{"compound": "pristine W(110)", "system": "surface W atom (bonded to 10 W, and to F of the adsorbate; 0.1 Å above the adsorbate-free surface's top heavy atom; one of 4 alike) beside reacted CF3 (split into CF (on W) and 2 × F (on W)), adsorbed at an areal density of 0.88/nm²", "method": "r²SCAN ΔSCF on r²SCAN+rVV10 geometries", "remark": "its lab check passed, but had no case like this; other products may be lower", "BE(W 4f7/2) relative to the Fermi edge with single-line experimental calibration [eV]": 31.39, "W 4f7/2 core-level shift with respect to the substrate line [eV]": 0.00, "W 4f7/2 core-level shift excluding final-state screening, relative to the same line of the substrate [eV]": 0.17, "final-state component of the W 4f7/2 CLS (referenced to the substrate line) [eV]": -0.17}